First-principles data

charge-compensated Y/Gd co-doped polar orthorhombic Hf<sub>0.5</sub>Zr<sub>0.5</sub>O<sub>2</sub> (Pca2_1) with Y on 3.12% and Gd on 3.12% of cation sites and vacancies on 1.56% of O sites, zero external stress, random alloy modelled by one Hf<sub>15</sub>Zr<sub>15</sub>YGdO<sub>63</sub> SQS / DFT (LDA) (remark: not checked against measurements) / Hill average of the bulk modulus, K<sub>H</sub> 223 GPa / polycrystalline shear modulus in the Hill approximation 105 GPa
clean W(110), one impact of a neutral 25 eV F atom, perpendicular incidence, nominal impact point 0.1 Å from the topmost W, incidence axis 0.10 Å from W in the top layer and 1.48 Å from W 2.1 Å below that layer, T<sub>s</sub> = 0 K / r²SCAN molecular dynamics (remark: the pseudopotentials make the closest collision's repulsion too high; one trajectory, not a mean) / maximum depth reached by the incident F (zero at the highest slab atom, positive into the slab) -1.17 angstrom / r<sub>min</sub>(projectile–W) over the trajectory 1.18 angstrom / max. recoil energy (target W atoms) 7.81 eV
bimolecular gas-phase exchange Zn(CH<sub>3</sub>)<sub>2</sub> + SiH<sub>2</sub>Cl<sub>2</sub> → Zn(CH<sub>3</sub>)Cl + SiH<sub>2</sub>ClCH<sub>3</sub> / PW6B95-D3(BJ)//ωB97X-D3(BJ) (remark: not checked against measurements) / H(TS) − H(separated reactants) at 298 K on the singlet (S = 0) surface 85.4 kJ/mol
amorphous In-Ga-Zn-O (In:Ga:Zn = 3:1:2), O atom (bonded to 2 In and 1 Zn; to 3 In without the defect; 3.88 Å from the defect) at an O vacancy holding two H (charge +2; as one H on metal and a hydroxyl; the missing O was bonded to 1 In, 1 Ga and 2 Zn; nearest metals Zn at 1.7 Å, Ga at 2.0 Å, Zn at 2.1 Å, In at 3.0 Å and Ga at 3.4 Å) / DFT (r2SCAN) (remark: such values missed their lab check; a learned potential made the glass; includes a lasting rearrangement of the glass) / NQCC C_Q for ¹⁷O 4.44 MHz / asymmetry η<sub>Q</sub> of the quadrupole coupling tensor 0.82
amorphous HfO<sub>2</sub> with 6.7 OH per 100 Å² of surface, reaction [C4H9S]* + HfCp2Cl2 → Cl* + [C4H9S]Hf(C5H5)2Cl (HfCp2Cl2 = dichlorobis(cyclopentadienyl)hafnium) at a full inhibitor layer of butanethiol (bound by BuSH + OH* → C4H9S* + H2O; 3.3 per nm²), less one molecule per cell,, surface cell area 1.19 nm² / rev-vdW-DF2//r²SCAN+rVV10 (remark: not checked against measurements; in the adsorbed product the ligand only bridges to the surface; one patch of a glass that a learned potential made) / reaction energy to the adsorbed products, relative to the separated reactants -0.15 eV
gas-phase dissociative electron attachment e⁻ + tBuF → CH3CFCH3⁻ + CH3, parent molecule: tert-butyl fluoride / r²SCAN-D4//ωB97X-D3(BJ) (remark: not checked against measurements) / thermodynamic threshold (T = 0 K) 3.44 eV
atomic H adsorbed on TiN(111), with a full layer of NH in the places of the next N, areal density of adsorbates: 1.08 nm⁻² / RPBE (remark: not checked against measurements; an idealized termination) / energy of adsorption, negative when adsorption is favorable -1.98 eV / adsorption energy with respect to 1/2 H<sub>2</sub>(g) 0.30 eV
gaseous Hf(OMe)4(PMe3) / PBE0-D3(BJ) / min. d(Hf-O) (central atom–ligand) 1.926 angstrom / maximum Hf-O distance between the central atom and its ligands 1.966 angstrom / Hf-L bond length (L bound through P) 2.836 angstrom / q<sub>IAO</sub> of the central Hf 1.49 e / q(Hf) of the central atom from Bader analysis 2.66 e
the aqueous cleavage of the Si-O bond of Si(OH)F2-OSiH3 (a cluster model of SiO2) by water (helped by H2PO4⁻), 3 further explicit waters, etchant at 1 mol/L, associative path / LC-ωPBE-D3(BJ)/SMD//B3LYP-D4 (remark: this method missed its lab check) / free energy of the Si–O bond-breaking transition state TS4 relative to the isolated reactants at 25 °C 36.5 kJ/mol / G<sub>rel</sub> of the product complex (25 °C, reference: infinitely separated reactants) 6.6 kJ/mol
1T-PtSe<sub>2</sub> monolayer, free-standing, with one top-side Se point vacancy and one Ni atom / HSE06+rVV10 on r²SCAN+rVV10 geometries (remark: not checked against measurements; this method shows no barrier at that structure) / activation energy for passing through the sheet from below, starting from the landing site -0.03 eV
initially bare InP(110), after adsorbing 2.0 HCl per nm², removal of one surface atom as InCl3(g), 1.47 nm² cell / HSE06//r²SCAN+rVV10 (remark: not checked against measurements; an upper bound) / removal energy at the easiest site found, with any ligands taken from the surface 3.26 eV
amorphous Al<sub>2</sub>O<sub>3</sub> with 7.2 OH per 100 Å² of surface, reaction Mo(cht)(CO)3 → Mo(cht)(CO)2* + CO (Mo(cht)(CO)3 = tricarbonyl(cycloheptatriene)molybdenum) at a full inhibitor layer of ethanol (bound by EtOH + OH* → C2H5O* + H2O; 5.4 per nm²), surface cell area 1.11 nm² / rev-vdW-DF2//r²SCAN+rVV10 (remark: not checked against measurements; from a constrained structure, not a true saddle; one patch of a glass that a learned potential made; the slab has a lower form) / energy of the transition state with respect to the separated reactants 5.04 eV / energy barrier with respect to the adsorbed state 5.59 eV / ΔE<sub>TS</sub>, inhibited minus uninhibited surface, each at its best site 4.61 eV